When the gas-phase dissociation Mg(EtCp)⁺ → Mg⁺ + EtCp is calculated with ωB97M-V//ωB97X-D3(BJ) (remark: not checked against measurements), the 0 K dissociation energy is 3.02 eV.